Computed values

* amorphous Ga-Zn oxide (Ga:Zn = 2:1), O atom (bonded to 2 Ga and 1 Zn; 3.73 Å from the defect) at an O vacancy holding one H (charge -1; as H on metal; the missing O was bonded to 2 Ga and 2 Zn; nearest metals Ga at 1.6 Å, Ga at 2.1 Å, Zn at 2.4 Å, Zn at 3.3 Å and Zn at 3.4 Å): LAK on r2SCAN geometries (remark: such values missed their lab check; a learned potential made the glass; metals trap two of the electrons; includes a lasting rearrangement of the glass) ¹⁷O quadrupole coupling constant (C_Q) 4.36 MHz
* wurtzite GaN [#186], Cd_Ga-Li_i complex, charge +1, spin 1/2, about Cs symmetry, nucleus: Ga with 4 N at 1.92 to 2.00 Å and 1 Li at 2.41 Å, 5.25 Å from the atom with the most spin, mean of 2 alike: HSE06 (remark: the isotropic part lacks core polarization) ⁶⁹Ga principal hyperfine coupling constant (smallest in magnitude) -16.5 MHz, gallium-69 hyperfine parameter along the principal axis of second-strongest coupling -22.3 MHz, principal value of A(⁶⁹Ga) with the greatest magnitude -23.3 MHz
* the reaction Mo(CH2CHCH2)Cp(CO)2* → Mo(CH2CHCH2)(CO)2* + (Cp)* on Mo(321): RPBE//rev-vdW-DF2 TS energy vs. gas-phase reactant -1.91 eV
* corundum (Al2O3), P_i defect, charge state -1: r2SCAN shortest P–O interatomic distance 1.63 Å, radial force constant of the shortest P–O pair 27.7 eV/Å², shortest P–Al interatomic distance 2.10 Å, radial force constant of the shortest P–Al pair 20.7 eV/Å², d(P–Al) for the 2nd–3rd nearest Al atoms 2.21 Å, P–Al stretching force constant for the 2nd to 3rd nearest Al atoms 12.3 eV/Å²
* rutile SnO2 [#136], Cd_Sn defect, most stable configuration of each charge state: HSE06 (remark: the supercell may bias an open shell's anisotropy; not checked against measurements) ΔE_f (q = -1, E_F = E_VBM) at a hydrostatic volume change ΔV/V_0 = -1.5% 132 meV, ΔE_f (q = -1, E_F = E_VBM) at a hydrostatic volume change ΔV/V_0 = +1.5% -152 meV, change in defect formation energy at -2% biaxial strain in the (001) plane for charge state -1, with the Fermi level at the VBM 126 meV, change in defect formation energy at +2% biaxial strain in the (001) plane for charge state -1, with the Fermi level at the VBM -296 meV, change in defect formation energy at -1% strain under uniaxial stress along [100], charge state -1, Fermi level at the VBM 22 meV, change in defect formation energy at +1% strain under uniaxial stress along [100], charge state -1, Fermi level at the VBM -27 meV
* SiH3OCH(CH3)2* → SiH2OCH(CH3)2* + H* on the Si/Ti-terminated C54-TiSi2(131) surface (lattice parameters a < b < c): r2SCAN+rVV10//rev-vdW-DF2 (remark: not checked against measurements) reaction energy for separately adsorbed reactants and products -0.60 eV
* m-HfO2, Lu_Hf-Ta_Hf complex, charge -1, spin 1/2, about C1 symmetry, nucleus: Ta with 7 O at 2.00 to 2.24 Å, part of the defect and with the most spin: r2SCAN on HSE06 geometries ∫(ρ↑ − ρ↓) dV over the atom's Voronoi cell 0.642 electrons
* a-In-Ga-O (cation ratio In:Ga = 1:5), O atom (bonded to 3 Ga at 1.83 to 1.86 Å), non-defective cell, melt-quench realization 8: LAK on r2SCAN geometries (remark: such values missed their lab check; a learned potential made the glass) ¹⁷O quadrupole coupling constant (C_Q) 4.58 MHz
* otherwise H-covered Si(001)-2×1, reaction SiCl3* + H* → SiCl2* + HCl(g) (elimination from an adsorbed fragment; the group's Cl leaves with the other site's H) at neighbouring atoms of two dimers in one row (Si-SiCl3 and Si-H), 2.36 nm² cell: rev-vdW-DF2//r2SCAN+rVV10 (remark: not checked against measurements; a lower path may exist; the path ends above the lowest product, and the step's own rise may be far lower; the path's product lies well above the lowest) overall activation energy, largest rise from any state to a later one, with desorption included 3.33 eV
* InAl3P4 [#215], B_In defect, chemically ordered alloy, growth conditions giving the lowest formation energy, Δμ(B) = -0.26 eV, Δμ(In) = -0.05 eV with respect to elemental B and In: r2SCAN with HSE06 band edges (remark: not checked against measurements) E_f(q = +2, E_F = E_VBM) 2.16 eV, E_f(q = 0, E_F = E_VBM) 1.50 eV, formation energy with the Fermi level at midgap 1.50 eV
* dissociation of adsorbed SiClI2 to adsorbed SiI2 and Cl on Sc/Si-terminated ScSi(010) (unit cell with c < a < b): harmonic transition-state theory on rev-vdW-DF2 (remark: this method missed its lab check on barriers; a reactant or product has no intact minimum; further bonds break past the saddle) log10 k_fwd (s⁻¹) at 200 °C 7.3, log10 k_fwd (s⁻¹) at 300 °C 8.2, log10 k_fwd (s⁻¹) at 400 °C 8.8
* bare Ta(110), C atom (in C14H17Ru; bonded to 2 C, and to 3 Ta of the surface) of reacted Ru(EtCp)2 (split into C14H17Ru (on Ta) and H (on Ta)), coverage 0.81 per nm²: RPBE ΔSCF on r2SCAN+rVV10 geometries (remark: its lab check passed, but had no case like this; other products may be lower) C 1s core-level binding energy relative to E_F (calibrated against one experimental peak) 283.98 eV
* surface reaction CH3CH2OH_ads → CH3CH2O_ads + H_ads on Ru(0001) with 11.8 × 10¹⁴ cm⁻² of preadsorbed F, supercell area of 1.02 nm²: optB88-vdW//rev-vdW-DF2 (remark: not checked against measurements) reaction energy for separately adsorbed reactants and products 1.09 eV
* amorphous In-Ga-Zn oxide (In:Ga:Zn = 2:1:2), 14 Ga atoms, defect-free, quenched sample 6: r2SCAN (remark: not checked against measurements; a learned potential made the glass) mean initial-state 1s binding energy of the 9 Ga atoms bound to 4 O minus that of all Ga atoms -0.08 eV, mean initial-state 1s binding energy of the 5 Ga atoms bound to 5 O minus that of all Ga atoms 0.14 eV
* zinc blende InP [#216], Sb_In defect, spin magnetic moments of 1 and 0 μB in charge states +1 and 0, respectively: DD-r2SCAN generalised configuration coordinate offset ΔQ between the +1 and 0 charge states 1.83 amu^½ Å, maximum atomic displacement between charge states +1 and 0 0.10 Å
* Ir in place of one Nb atom 4.1 Å below the Si-terminated NbSi2(10-12) surface: RPBE on rescaled rev-vdW-DF2 geometries (remark: the same calculation in rev-vdW-DF2 missed its lab check on pure metals) energy to replace one niobium atom with iridium using the elemental solids as reservoirs 0.96 eV